Simulation summary

## Al6TaTi (No. 12)
optB88-vdW results
remark: doubtful: it includes the strain energy of another functional's geometry
energy of formation: -0.37 eV per atom